Computed values

NaSi2N3 (space group Cmc21) by r²SCAN, with faces that PET-OMat relaxed and DFT didn't -> formation energy of a 5 nm nanoparticle (slabs relaxed with an MLIP only) -1.071 eV atom⁻¹
Li3Rh2Ga3 (space group R3m) by r²SCAN, with faces that PET-OMat relaxed and DFT didn't -> formation energy of a 5 nm nanoparticle (slabs relaxed with an MLIP only) -0.469 eV atom⁻¹
LaIr2In2 (space group P4/nmm), face: (0 0 1) by r²SCAN, with faces that PET-OMat relaxed and DFT didn't -> formation energy of a 5 nm nanoparticle (slabs relaxed with an MLIP only) -0.360 eV atom⁻¹